r2SCAN predicts that the Cu-for-Sc substitution at the coincidence-type interphase boundary between (111)-oriented Al3Sc and (0001)-oriented Ti (lowest-energy site, 1 solute atom per 0.87 nm², 1:4 coincidence of surface unit cells, 0° in-plane rotation, Ti strained by -1.6% and -1.6%) (remark: an idealized interface, with no sites tried inside the Ti) has a shortest Cu-Al distance from the solute of 2.73 angstrom, a shortest Cu-Ti distance from the solute of 2.94 angstrom, a μ_Hirshfeld(Cu solute) of 0.00 μ_B and a Voronoi cell volume of the Cu solute of 15.8 Å³.